First-principles data

When the gas-phase dissociative ionization e⁻ + SnMe3(OMe) → SnMe3 + OCH3⁺ (rearranged) + 2 e⁻ is calculated with r2SCAN-D4//ωB97X-D3(BJ) (remark: not checked against measurements), the thermochemical threshold energy at 0 K is 10.70 eV.

We ran r2SCAN+rVV10 on a C atom (bonded to 3 H and C) of intact adsorbed acetic acid on F-terminated amorphous Al₂O₃ (7.2 F nm⁻²) (at a coverage of 0.90/nm²) (remark: one small patch, and a learned potential made the glass; the surface is metastable, as it has a lower form) and found that its bond length C-H is 1.09 Å, its bond length C-C is 1.49 Å and its height above the adsorbate-free surface's top heavy atom is 2.4 Å.

When Cl migration by the interstitial mechanism in W [Im-3m] is calculated with r2SCAN+rVV10 + harmonic transition-state theory on rescaled r2SCAN geometries and vibrations (remark: not checked against measurements; most of the impurity would be trapped at vacancies, so a measured diffusivity would be lower), the log10 of the diffusivity in m²/s (100 °C) is -9.5, the log10 of the diffusivity in m²/s (400 °C) is -8.4, the log10 of the diffusivity in m²/s (800 °C) is -7.9, the activation energy of diffusion (Arrhenius slope at 400 °C) is 0.18 eV and the log10 of the diffusion prefactor D0 in m²/s (400 °C) is -7.1.

We ran PBEsol on rescaled r2SCAN geometries on a freestanding (110) thin film (t = 0.65 nm) of ZrN (zirconium nitride) [Fm3̄m] (4 monolayers, 300 K, transport along [001]) (remark: not checked against measurements; functionals differ widely on its moments) and found that its ballistic conductance per width is 4.29 G₀/nm, its ballistic conductance per cross-sectional area is 0.516 ×10¹⁵ S/m², its ratio to the bulk's ballistic conductance per area is 0.488 and its ratio to the bulk's conductivity (at the same constant relaxation time) is 0.284.

When a vacancy on O's site in wurtzite ZnO [P63mc] (neutral, 1e20 defects/cm³) is calculated with HSE06 (partly with r2SCAN force constants) + T-matrix and Boltzmann transport (remark: the same calculation in r2SCAN missed its lab check; a lower structure may have been missed; this charge state may not be the stable one), the mean phonon-defect scattering rate (1.5 THz) is 1.6 ns⁻¹, the mean phonon-defect scattering rate (2 THz) is 9.7 ns⁻¹, the mean phonon-defect scattering rate (3 THz) is 48 ns⁻¹ and the mean phonon-defect scattering rate (4 THz) is 53 ns⁻¹.

When the gas-phase ion-pair formation e⁻ + InMe(dmp) → InMe⁻ + dmp⁺ (rearranged) + e⁻ (dmp: 3-dimethylaminopropyl) is calculated with r2SCAN-D4//ωB97X-D3(BJ) (remark: not checked against measurements), the thermochemical threshold energy at 0 K is 6.33 eV.

We ran GGA-PBEsol on a Cu cluster of 6 atoms on θ-TaN(0001) with the next N layer fully replaced by NH (energetically preferred flat adsorption geometry) (remark: a lower flat form between the capping groups may have been missed; an idealized termination) and found that its shortest Cu-Cu distance within the cluster is 2.31 Å, its shortest distance to a surface H atom is 2.24 Å, its net Bader charge on the cluster is 0.02 e, its net Hirshfeld spin moment on the cluster is 0.0 μB and its adhesion energy against the free cluster frozen in this shape (positive if bound) is 0.89 eV.

When gaseous THF (name: tetrahydrofuran) is calculated with binary-encounter-Bethe (BEB) theory on Hartree-Fock orbitals with an ωB97M-V threshold (remark: not checked against measurements), the total electron-impact ionization cross section at 10 eV is 0.0573 Å², the total electron-impact ionization cross section at 12 eV is 0.282 Å², the total electron-impact ionization cross section at 15 eV is 1.06 Å², the total electron-impact ionization cross section at 20 eV is 3.25 Å², the total electron-impact ionization cross section at 30 eV is 6.97 Å² and the total electron-impact ionization cross section at 50 eV is 10.4 Å².

When a single molybdenum adatom on Cu(111) whose surface layer is a quarter Zr is calculated with GGA-PBEsol (remark: not checked against measurements; the added element's arrangement is assumed), the hopping diffusion barrier in the easiest direction is 0.063 eV.

When the solution-phase reaction HF + [TiO(OH)₄]²⁻ → H₂O + [TiOF(OH)₃]²⁻ (solvent: water) is calculated with r2SCAN-D4/SMD//B3LYP-D4 with 12 explicit outer waters (remark: not checked against measurements, and ωB97M-V/SMD's mean absolute error on binding constants is 1.8 log units), the log10 of the equilibrium constant at 25 °C is 7.5.

We ran r²SCAN on C at the Σ5 (001) twist boundary in body-centred cubic Mo (lowest-energy interstitial site, one solute atom per 0.99 nm²) (remark: this method missed its lab check) and found that its segregation energy from an interstitial site in bulk Mo (negative if bound) is -2.97 eV.

When a surface W atom (bonded to 3 N; 0.3 Å below the surface's top heavy atom; one of 8 alike) of bare tetragonal W2N(001), of the β-Mo2N type is calculated with r2SCAN ΔSCF on r2SCAN+rVV10 geometries (remark: its lab check passed, but had no case like this; the surface is metastable, as it has a lower form), the core-level W 4f7/2 binding-energy shift (relative to the substrate's own line) is 0.00 eV, the initial-state part of the W 4f7/2 shift (relative to the substrate's own line) is 0.06 eV and the final-state (screening) part of the W 4f7/2 shift (relative to the substrate's own line) is -0.06 eV.

We ran r²SCAN on an O atom (neighbours Ga at 1.84 Å (which has 4 O), Ga at 1.86 Å (4 O), Zn at 1.90 Å (4 O); 2.65 Å from the defect) at an O vacancy holding one H (charge +1; as H on metal; the missing O was bonded to 3 Ga; nearest metals Ga at 1.7 Å, Ga at 2.7 Å, Zn at 3.2 Å, Ga at 3.3 Å and Zn at 3.5 Å) in amorphous oxide with a metal composition of In:Ga:Zn = 1:2:1 (remark: not checked against measurements; a learned potential made the glass; without the cell's charged background, about 0.2 eV higher per unit of positive charge; with the core hole its sign may differ) and found that its initial-state O 1s binding-energy shift (relative to its element's mean in the defect-free film) is 0.34 eV and its initial-state O 1s binding-energy shift (relative to the same atom without the defect) is 0.49 eV.

We ran HSE on Li_Zn in InGaZnO₄ (indium gallium zinc oxide) [P2/m] (Ga and Zn ordered in rows, charge 0, spin 1/2, about C1 symmetry, nucleus: Ga with 5 O at 1.87 to 2.12 Å, 1.91 Å from the atom with the most spin) and found that its net spin on the atom (in its Voronoi cell) is -0.011 electrons, its net s spin on the atom (in its PAW sphere) is -0.005 electrons and its net p spin on the atom (in its PAW sphere) is -0.010 electrons.

When L12 PdCu3 [Pm-3m] (r2SCAN structure) is calculated with PBEsol + Boltzmann transport with a constant mean free path (remark: not checked against measurements), the transverse orbital magnetoresistance Δρ/ρ (averaged over three axes, with field times mean free path at 100 T nm) is 1.5 %, the transverse orbital magnetoresistance Δρ/ρ (averaged over three axes, with field times mean free path at 1000 T nm) is 19 %, the longitudinal orbital magnetoresistance Δρ/ρ (averaged over three axes, with field times mean free path at 100 T nm) is 0.23 % and the longitudinal orbital magnetoresistance Δρ/ρ (averaged over three axes, with field times mean free path at 1000 T nm) is 3.7 %.

We ran HSE06 ΔSCF on HSE06+D3(BJ) geometries on an O atom (bonded to 3 Al at 1.72 to 1.81 Å; 5.5 Å into the amorphous Al2O3 from the interface) in a stack of amorphous Al2O3 on monolayer WSe2 (remark: atoms' shifts narrowly missed their lab check; one small model of the interface) and found that its core-level O 1s binding-energy shift (relative to the mean line inside the amorphous Al2O3) is -0.53 eV.